monoclinic hafnium(IV) oxide, silicon dopant on a hafnium site complexed with the oxygen vacancy, 3-fold Hf-coordinated O site, mean distance 2.08 Å, total magnetic moment 0 μB for q = -2 and 1 μB for q = -3, metastable configuration for q = -3; HISS (remark: a lower electronic state was found; it has rearranged away from the named sites; one charge is never the lowest (negative U); such barriers missed their lab check, and real ones can be far lower); ΔE_b for electron capture, q = -2 (classical, from potential energy curves along the configuration coordinate) 0.11 eV; Marcus electron-capture barrier, q = -2 0.12 eV
baddeleyite (zirconium(IV) oxide), iron dopant on a zirconium site, μ_tot(q = +2) = 6 μB, μ_tot(q = +1) = 5 μB; HSE06 (remark: the host also self-traps holes; such barriers missed their lab check, and real ones can be far lower); hole capture barrier E_b (classical, CCD, initial charge state q = +1) 0.11 eV